DFT results

## hcp Co (P6_3/mmc), (0001) surface plane, film 10.1 angstroms in thickness
PW91 results
density of states within about 0.2 eV of the Fermi energy: 1.001 states/eV per atom
near-E_F spin polarization: -68.38 %
largest local magnetic moment (spin contribution): 1.664 μ_B

## BaSrBi3Sb3 (P-4m2)
GGA-PBE results
density of states within about 0.4 eV of the Fermi energy: 0.585 states/eV per atom

## Ga2AsSb (R3m), (11-20) surface plane, film 10.4 angstroms in thickness
PET-MAD-S 1.6 (machine-learned potential) results
surface energy: 0.56 J m-2

## InAlN2 (Pna2_1), (100) surface plane, film 14.4 angstroms in thickness
PBE+D3(BJ) results
remark: doubtful: it includes the strain energy of another functional's geometry
surface energy: 1.93 J m-2

## WMo (Cmmm), (100) surface, 6.3 Å film
rev-vdW-DF2 results
density of states within about 0.2 eV of the Fermi energy: 1.282 states/eV per atom

## Ni3Sn4 (C2/m)
GGA-PBEsol results
density of states within about 0.2 eV of the Fermi energy: 0.398 states/eV per atom

## GaSb (I-4m2)
r²SCAN results
lattice constant a: 5.470 Å
lattice parameter c: 3.133 Å

## Hf5ZrN6 (P2/m), point defect Cl_N (site 2 of 4), 1 in every 12 substituted
GGA-PBEsol results
lattice constant a: 5.587 Å
lattice parameter b: 3.227 Å
lattice parameter c: 7.884 Å
average distance from the impurity site to the 6 nearest atoms: 2.481 Å
change in average atomic volume: 3.887 %